Computed values

In experiments on Pd (fcc, Fm-3m), the mean surface energy is 2.1 J/m². GGA-PBEsol gives dhcp palladium(0001) surface (No. 194) (slab thickness = 11.3 Å) a surface energy of 1.65 J/m2.

MACE-MPA-0 (machine-learned potential) gives YInSiGeO7 (No. 1) a volume of 13.4 Å³/atom.

SCAN predicts that H_i^0 in SnSi7C8 (No. 6) (32-atom cell, chemical potentials of the pure elements) (remark: doubtful: it includes the strain energy of another functional's geometry) has a defect formation energy of 2.93 eV.

PET-OMat-S (machine-learned potential) predicts that Si substituting for Al (site 2 of 3) in Al2O3 (R-3) (1 in 16) has a substitution energy of 3.17 eV.

PET-OMAD-S+D3(BJ) (machine-learned potential) predicts that HfSnS2Se2 (No. 10) (remark: without LO-TO splitting) has a top optical phonon of 317 cm-1.

LDA gives InLiO(110) surface (No. 123) (slab thickness = 6.2 Å) a mean distance to the nearest neighbour of 2.077 Å, a distance between the film's outermost nuclei of 4.510 Å and a shortest distance between two atoms of 1.926 Å.

GGA-PBE gives TaW2N3(10-10) surface (No. 190) (slab thickness = 13.0 Å) a surface energy of 2.09 J/m2.

GGA-PBEsol predicts that a neutral H interstitial in TaNbC2 (R-3m) (28-atom cell) has a largest shift of a host atom of 0.154 Å.

GGA-PBEsol predicts that Cd2SSe(100) surface (No. 31) (slab thickness = 8.4 Å) has an ionization energy of 5.84 eV.

LDA gives MgZnSSe(11-20) surface (No. 156) (slab thickness = 6.1 Å) an electron affinity of 3.53 eV.

GGA-PBEsol predicts that V_Si^0 (site 1 of 6) in Sn2Si3 (No. 8) (Si-rich case, periodic cell with 30 atoms) has a defect formation energy of -0.68 eV.

GGA-PBE gives AgCuSnSe3 (No. 8) (remark: doubtful) a density of states within about 0.2 eV of the Fermi level of 0.082 states/eV per atom.